{"formula": "rhombohedral IrRu₃S₈", "sg": "R-3, No. 148", "xc": "PBEsol", "isotropic aggregate V_P [km/s]": 7.210, "polycrystalline transverse sound velocity [km/s]": 4.299, "Debye temperature from elastic constants [K]": 579.9}
{"formula": "tetragonal AgCuBeCl₄", "sg": "I-4, No. 82", "xc": "PBEsol", "isotropic aggregate V_P [km/s]": 3.186, "polycrystalline transverse sound velocity [km/s]": 1.424, "Debye temperature from elastic constants [K]": 170.7}
{"formula": "AlGaGe4Sb2", "sg": "I-4", "xc": "PET-OMat-S (machine-learned potential)", "isotropic aggregate V_P [km/s]": 4.244, "polycrystalline transverse sound velocity [km/s]": 2.478, "Debye temperature from elastic constants [K]": 271.9}
{"formula": "trigonal ordered Hf₁.₅Zr₀.₅Al", "sg": "P-3m1, No. 164", "xc": "HSE06", "isotropic aggregate V_P [km/s]": 4.643, "polycrystalline transverse sound velocity [km/s]": 2.647, "Debye temperature from elastic constants [K]": 322.1}